Simulation summary

orthorhombic Pb4SSeTe2 [Imm2]; DFT (LDA) (remark: doubtful: it includes the strain energy of another functional's geometry); relative energy vs. P4/mmm ordering -13.71 meV atom⁻¹
tetragonal intermetallic Y4RuNi3 [I4/mmm], I4/mmm configuration, 50% heteroatomic pairs; hybrid DFT (HSE06) (remark: doubtful: it includes the strain energy of another functional's geometry); relative energy vs. P4/mmm ordering 13.51 meV atom⁻¹
cubic La2AsN [Fd-3m]; rVV10 (remark: doubtful: it includes the strain energy of another functional's geometry); relative energy vs. P4/mmm ordering -217.3 meV atom⁻¹
SrLa3Mg4 [Cmmm]; hybrid DFT (HSE06) (remark: doubtful: it includes the strain energy of another functional's geometry); relative energy vs. P4/mmm ordering -5.328 meV atom⁻¹
orthorhombic intermetallic Mg6ZnAl [Amm2]; MACE-MPA-0 (machine-learned potential); relative energy vs. P4/mmm ordering 0.034 meV atom⁻¹
orthorhombic ordered PbSe0.5Te0.5 [Imma]; GFN1-xTB (tight binding); relative energy vs. P4/mmm ordering -27.39 meV atom⁻¹
orthorhombic TlMoOF2 [Imma], C2/m configuration; BLYP (remark: doubtful: it includes the strain energy of another functional's geometry); relative energy vs. P4/mmm ordering -49.23 meV atom⁻¹
orthorhombic intermetallic NbPd6Cu [Cmmm], Cmmm configuration; hybrid DFT (HSE06) (remark: doubtful: it includes the strain energy of another functional's geometry); relative energy vs. P4/mmm ordering 27.38 meV atom⁻¹
tetragonal intermetallic Co2NiIn3 [I4/mmm], I4/mmm configuration, 56% heteroatomic pairs; MACE-MPA-0 (machine-learned potential); relative energy vs. P4/mmm ordering 1.742 meV atom⁻¹
tetragonal titanium ruthenium nickel silicide (Ti2RuNi2Si5) [I4mm], I4mm configuration, 69% heteroatomic pairs; HSEsol (remark: doubtful: it includes the strain energy of another functional's geometry); relative energy vs. P4/mmm ordering 10.40 meV atom⁻¹
orthorhombic ordered SrMg0.25Zn0.75 [Cmmm]; AM05 (remark: doubtful: it includes the strain energy of another functional's geometry); relative energy vs. P4/mmm ordering -8.976 meV atom⁻¹
tetragonal intermetallic Ir3CuAl4 [I4/mmm], I4/mmm configuration, 42% heteroatomic pairs; hybrid DFT (HSE06) (remark: doubtful: it includes the strain energy of another functional's geometry); relative energy vs. P4/mmm ordering 7.190 meV atom⁻¹
monoclinic intermetallic Fe6PtPd [C2/m], C2/m configuration; hybrid DFT (HSE06) (remark: doubtful: it includes the strain energy of another functional's geometry); relative energy vs. P4/mmm ordering 0.945 meV atom⁻¹
Rh4AuMg3 [I4/mmm]; DFT (LDA) (remark: doubtful: it includes the strain energy of another functional's geometry); relative energy vs. P4/mmm ordering -25.48 meV atom⁻¹
orthorhombic intermetallic CaPd6Bi [Amm2]; vdW-DF3-opt2 (remark: doubtful: it includes the strain energy of another functional's geometry); relative energy vs. P4/mmm ordering -3.488 meV atom⁻¹
Sc4Ru3Pd [Cmmm]; PET-MAD-S 1.6 (machine-learned potential); relative energy vs. P4/mmm ordering -12.16 meV atom⁻¹
tetragonal intermetallic HfMn2Ni9 [I4/mmm], I4/mmm configuration, 56% heteroatomic pairs; r2SCAN+rVV10 (remark: doubtful: it includes the strain energy of another functional's geometry); relative energy vs. P4/mmm ordering 9.009 meV atom⁻¹
tetragonal intermetallic RuRh2In3 [I4/mmm], I4/mmm configuration, 67% heteroatomic pairs; DFT (LDA) (remark: doubtful: it includes the strain energy of another functional's geometry); relative energy vs. P4/mmm ordering -7.466 meV atom⁻¹
orthorhombic intermetallic ZrPd6Ga [Amm2]; hybrid DFT (HSE06) (remark: doubtful: it includes the strain energy of another functional's geometry); relative energy vs. P4/mmm ordering 17.24 meV atom⁻¹
tetragonal lead cadmium selenide (Pb3CdSe4) [P4/mmm], P4mm configuration; hybrid DFT (HSE06) (remark: doubtful: it includes the strain energy of another functional's geometry); relative energy vs. P4/mmm ordering -0.002 meV atom⁻¹
Ta2Ag9Ni [I4/mmm], I4/mmm order with 67% unlike pairs; hybrid DFT (HSE06) (remark: doubtful: it includes the strain energy of another functional's geometry); relative energy vs. P4/mmm ordering 18.82 meV atom⁻¹
tetragonal intermetallic Mg3NbIr4 [I41/amd]; HISS (remark: doubtful: it includes the strain energy of another functional's geometry); relative energy vs. P4/mmm ordering 10.36 meV atom⁻¹
orthorhombic calcium tin sulfide (CaSnS2) [Imma]; hybrid DFT (HSE06) (remark: doubtful: it includes the strain energy of another functional's geometry); relative energy vs. P4/mmm ordering 22.55 meV atom⁻¹
orthorhombic intermetallic V6MnCo [Cmmm], Cmmm configuration; SOGGA (remark: doubtful: it includes the strain energy of another functional's geometry); relative energy vs. P4/mmm ordering 0.026 meV atom⁻¹
tetragonal lead cadmium sulfide (Pb3CdS4) [I4/mmm]; hybrid DFT (HSE06) (remark: doubtful: it includes the strain energy of another functional's geometry); relative energy vs. P4/mmm ordering 7.258 meV atom⁻¹
tetragonal intermetallic Zr3RuZn2 [I4/mmm], I4/mmm configuration, 67% heteroatomic pairs; AM05 (remark: doubtful: it includes the strain energy of another functional's geometry); relative energy vs. P4/mmm ordering 41.42 meV atom⁻¹
cubic ordered In0.5Ga0.5Se [Fd-3m]; HISS (remark: doubtful: it includes the strain energy of another functional's geometry); relative energy vs. P4/mmm ordering -36.35 meV atom⁻¹
orthorhombic intermetallic HfPd6Ag [Amm2]; BEEF-vdW (remark: doubtful: it includes the strain energy of another functional's geometry); relative energy vs. P4/mmm ordering 5.786 meV atom⁻¹
tetragonal intermetallic Hf3Ru2Ni [I4/mmm], I4/mmm configuration, 56% heteroatomic pairs; MACE-MPA-0 (machine-learned potential); relative energy vs. P4/mmm ordering 11.93 meV atom⁻¹
HfTaMn2 [Fm-3m]; PET-OMat-S (machine-learned potential); relative energy vs. P4/mmm ordering 4.255 meV atom⁻¹
cubic ordered Ba0.75Ca0.25S [Pm-3m]; optB88-vdW (remark: doubtful: it includes the strain energy of another functional's geometry); relative energy vs. P4/mmm ordering 17.00 meV atom⁻¹
orthorhombic intermetallic TaPt6Pb [Amm2]; hybrid DFT (HSE06) (remark: doubtful: it includes the strain energy of another functional's geometry); relative energy vs. P4/mmm ordering 20.64 meV atom⁻¹